NiSi64 (R-3m), (12-32) surface, no spin
functional: r2SCAN
surface energy σ: 1.52 J/m2

triclinic tin(II) pyrophosphate
functional: r2SCAN
theoretical density: 3.95 g/cm3
signed distance to the hull of all other phases (positive above): -10 meV atom⁻¹
cohesive energy: 5.08 eV/atom
observed: Sn2P2O7 (phase not stated): density 4.009 g/cm³ (amorphous powder)

CaNiSi3 (Cmmm)
functional: r2SCAN
volume: 16.7 A^3/atom

TlCu2O2 (Imma)
functional: r2SCAN
maximum local moment m_max: 0.58 Bohr magnetons
volume magnetization μ0M: 0.00 T
energy gain of the FM state over the most stable alternative spin configuration: -6 meV per magnetic atom

Ba6ThO8 (Fm-3m), (111) surface
functional: r2SCAN
surface energy σ: 0.69 J/m2

2H-silicon carbide, B_Si defect
functional: the study of a defect (r2SCAN, against HSE06's band edges)
energy of formation of the defect with the Fermi energy at the gap centre, in the growth limit that favours it: 1.31 eV

Co13Fe2 (C2/m, #12), (010) surface plane
functional: r2SCAN
ΔE_ads of undissociated H2O at the r²SCAN level: -0.58 eV

SnZnY (P63/mmc, #194)
functional: r2SCAN+rVV10
bulk modulus K: 73 GPa

ZnK2SiO4 (Pca21, #29)
functional: r2SCAN
bulk modulus K: 69 GPa

NiTb2Si (Amm2, #38)
functional: r2SCAN
volume: 21.4 A^3/atom

ZnSc4N3 (P63/mmc), (10-10) surface
functional: r2SCAN
workfunction: 2.89 eV

kesterite-type ZnAg2GeS4
functional: r2SCAN+rVV10
minimum anti-site pair energy: 0.57 eV

AlSrSiN3 (Cc, #9)
functional: HSE06
theoretical smallest direct gap: 4.74 eV
theoretical band gap in the presence of spin-orbit coupling: 4.59 eV

WTe3O12 (P-1)
functional: r2SCAN
net spin moment: 0.00 Bohr magnetons per atom

Hf4N5 (I4/m, #87)
functional: r2SCAN+rVV10
enthalpy of formation: -1.93 eV/atom

KC4O3N2H4I (P21/c)
functional: r2SCAN
enthalpy of formation: -0.73 eV/atom

Mg5BaSb4 (P-3m1, #164)
functional: r2SCAN+rVV10
equilibrium crystal shape (ECS) elongation: 1
Wulff shape flatness: 1.171
Wulff area ratio A_{hkl}/A_total for the dominant form: 71 %
average surface energy of the equilibrium crystal shape: 0.49 J/m2
E_form (5 nm NP): -0.589 eV/atom
equilibrium crystal shape (ECS) sphericity Ψ: 0.86

ordered Hf0.25Zr0.75O2 (I-42m, #121), Sc_i defect
functional: the study of a defect (r2SCAN, against HSE06's band edges)
energy of formation of the defect with the Fermi energy at the gap centre, in the growth limit that favours it: 0.14 eV
formation energy of the interstitial with the Fermi level at midgap, referenced to the pure element: -1.38 eV

GaTcSi (I4/mmm, #139)
functional: r2SCAN
minimum anti-site pair energy: 1.06 eV

α-Zn3P2 (P42/nmc), no spin
functional: r2SCAN
theoretical bandgap: 0.68 eV
observed: Zn3P2 (P42/nmc): band gap 1.5 eV

M'-type yttrium tantalate
functional: r2SCAN+rVV10
energy separation to the next conduction band at the CBM: 0.53 eV
minimum VB1–VB2 splitting over states near the VBM: 0.11 eV
mh* along the lightest direction: 1.33 m_e
hole effective mass in the heaviest direction: 4.52 m_e
energy separation between the VBM and the opposite-spin valence band edge: 0.00 eV
VB1–VB2 splitting at the VBM: 0.17 eV

Mg3O5H4 (P-3m1, #164)
functional: HSE06
theoretical bandgap: 5.84 eV

B2 IrTm, (111) surface plane
functional: r2SCAN
surface energy σ: 1.90 J/m2

aluminium phosphate (I-4, #82)
functional: HSE06
theoretical smallest direct gap: 7.81 eV